Computed values

[r²SCAN+rVV10] α-cristobalite SiO2(101) slab with single (Q3) silanols at a coverage of 4.9 nm⁻², surface O atom (bonded to Si, and to Sb of the adsorbate; 0.4 Å below the adsorbate-free surface's top heavy atom) beside the adsorbed product of the step O-SbCl2* + Se(SiMe3)2 → O-SbCl(Se(SiMe3))* + SiMe3Cl (earlier: SbCl3 binds at O-H and loses Cl as HCl), coverage 0.61 per nm² (remark: the product may have lower forms): O-Si bond distance = 1.60 Å, distance from surface O to the bonded Sb atom of the adsorbate = 1.96 Å
[DD-r²SCAN] wurtzite GaN, (V_Ga + Zn_Ga) complex, net spin 2 μB at charge -2 and 1 μB at charge -3, in a metastable form at charge -3 (remark: the pair isn't bound at some charges; such values missed their lab check): lattice relaxation energy in charge state -2, starting from the relaxed structure of charge state -3 = 0.61 eV, mean number of phonons emitted (Huang–Rhys factor) on relaxing in charge state -2 from the charge -3 geometry = 14, effective mode energy in charge state -2, one-dimensional -2/-3 configuration coordinate = 37 meV, lattice relaxation energy in charge state -3, starting from the relaxed structure of charge state -2 = 0.67 eV, mean number of phonons emitted (Huang–Rhys factor) on relaxing in charge state -3 from the charge -2 geometry = 15, effective mode energy in charge state -3, one-dimensional -2/-3 configuration coordinate = 40 meV
[harmonic transition-state theory on rev-vdW-DF2] the reaction Ir(C2H4)2* → Ir(C2H4)* + C2H4* on Ir(100) (remark: this method missed its lab check on barriers): log10 of the reverse reaction rate per site in s⁻¹ at unit coverages and 300 °C = 8.8
[DFT (r2SCAN)] O at an interstitial site in amorphous Ga-Zn oxide (Ga:Zn = 1:2 at. ratio), charge -2, as an oxide ion, with O bonded to Zn at 1.94 Å, Ga at 1.94 Å, Zn at 1.98 Å, Zn at 2.27 Å (remark: a learned potential made the glass): harmonic frequency of the defect's highest localized mode with the host clamped = 592 cm^-1, Bader charge on that O atom = -1.29 e
[PBEsol on HSE06 geometries] MgO in No. 225, (H_i + B_Mg) complex, charge +1, spin 1/2, about Cs symmetry (remark: this charge is never the stable one): integrated spin density summed over all B sites = 0.31 electrons, integrated spin density summed over all H sites = 0.26 electrons, integrated spin density summed over all Mg sites = 0.05 electrons, integrated spin density summed over all O sites = 0.38 electrons
[HISS + transition-state theory with r²SCAN prefactors] an O vacancy in amorphous In-Ga-Zn oxide (In:Ga:Zn = 2:1:1), 171-atom sample no. 7 (remark: a learned potential made the glass; not checked against measurements; corrected for the glass's own relaxation): activation energy for defect diffusion (charge +2, 100–400 °C) = 1.54 eV, Arrhenius pre-exponential of the diffusivity as log10(D_0 in cm²/s), q = +2, T = 100–400 °C = -0.6
[DFT (PBEsol)] O diffusing along the Ir(111)/TiN(111) CSL interface (Ti termination), matched at 16:13 surface cells, rotated by 13.9°, TiN strained by 0.8% and 0.8% (remark: the same calculation in r2SCAN missed its lab check; an idealized interface; metastable, as the host can rebuild around the defect): E_seg relative to the most stable bulk Ir site (negative = bound) = -3.29 eV
[PBEsol (partly with r²SCAN force constants) + T-matrix] beta-Si3N4 in P63/m, H on N's site, 2c (on the threefold axis) N site, charge -2, H relaxed off the site, like an interstitial beside a vacancy (remark: not checked against measurements; the defect's scattering is probably a little low; a charged defect's resonance can depend on the cell's size; this method makes the pure crystal's conductivity far too high; rough, as an atom is too loosely held to be harmonic): ν_res, lowest resonant scattering frequency of phonons, sharp or broad, from phase shifts = 5.2 THz
[DFT (r2SCAN)] alpha-BeO, (F_O + B_Be) complex, charge -2 (remark: such values missed their lab check): ΔE_B(O 1s) w.r.t. perfect bulk (initial-state approx., 1 atom, 2.5 Å from defect center) = -0.42 eV, ΔE_B(O 1s) w.r.t. perfect bulk (initial-state approx., 1 atom, 2.7 Å from defect center) = -2.19 eV, ΔE_B(O 1s) w.r.t. perfect bulk (initial-state approx., 1 atom, 2.8 Å from defect center) = -2.69 eV, ΔE_B(O 1s) w.r.t. perfect bulk (initial-state approx., 1 atom, 2.9 Å from defect center) = -1.59 eV, ΔE_B(O 1s) w.r.t. perfect bulk (initial-state approx., 1 atom, 3.0 Å from defect center) = -2.19 eV, O 1s core-electron binding energy shift ΔCEBE referenced to defect-free bulk (initial-state model, mean of 2 atoms at a distance of 3.1 Å from the defect centre) = -1.10 eV
[hybrid DFT (HSE06)] orthorhombic Sb2Se3 in No. 62, Pt_Sb center, on the 4c site with 6 Se neighbours at a mean 2.95 Å (remark: spin-orbit coupling matters here, and is left out; less sure for a partly filled d or f shell): charge-state transition level (3+/-) referenced to the VBM = 0.34 eV, charge-state transition level (3+/-) under the CBM = 1.10 eV
[HSE06 on r²SCAN geometries] excess Ir atom in non-crystalline Zr2Al2O7, charge 0, mean over cells (remark: not checked against measurements; a learned potential made the glass): activation barrier for moving 10 Å from the ground-state site = 2.31 eV
[PBEsol ΔSCF on r²SCAN+rVV10 geometries] clean monoclinic HfO2(-111) surface, surface Hf atom (bonded to 6 O, and to O of the adsorbate; 1.1 Å below the adsorbate-free surface's top heavy atom) beside intact adsorbed SiMe3(OMe), coverage 0.76 per nm² (remark: its lab check passed, but had no case like this; its calibration, in a metal, may not carry over; less sure for a transition metal in a compound): E_B(Hf 4f7/2) (adsorbate-free surface E_vac = 0, calibrated to one experimental line) = 21.55 eV
[DFT (r2SCAN)] wurtzite-type GaN with magnesium substituted on 8.33% and zirconium on 8.33% of the cation sites, (0001) film at 0% biaxial strain, one quasi-random Ga40Mg4Zr4N48 cell, lowest unconstrained path found for polarization reversal in 48 formula units (remark: not checked against measurements): polarization switching barrier = 97.8 meV per formula unit
[r²SCAN+rVV10] wurtzite Ga0.67Sc0.33N(0001) sandwiched between short-circuited B-terminated ZrB2(0001) electrodes, 8 cation planes thick, ordered alloy with zigzag chains of the rarer cation, AlB2-type ZrB2 strained to fit the film, abrupt single-domain model, at the interface that the polarization points away from (remark: not checked against measurements): interfacial separation (outermost film cations to first electrode plane) = 2.31 Å, vertical buckling in the electrode's terminating layer at the interface = 0.48 Å, σ_Bader (electrode half next to the interface) = 5.36 e/nm², mean N Bader charge (outermost N sites of the film) = -1.82 e, greatest out-of-plane protrusion of the film's N atoms past its interfacial cation layer = 0.55 Å
[r²SCAN-D4//ωB97X-D3(BJ)] SiHCl3 + CH3SH → SiHCl2SCH3 + HCl (gas-phase protonolysis) (remark: the same calculation in ωB97M-V missed its lab check on activation energies): activation enthalpy at 298 K relative to the separated reactants on the singlet surface = 93.5 kJ mol⁻¹
[optB88-vdW//rev-vdW-DF2] Ru(dmbd)(CO)2 adsorbed on Al/Ru-terminated RuAl(110), dmbd: 2,3-dimethylbutadiene (remark: the same calculation in rev-vdW-DF2 missed its lab check): formation energy referenced to solid Ru and gas-phase CH4, H2O and H2 = 6.30 eV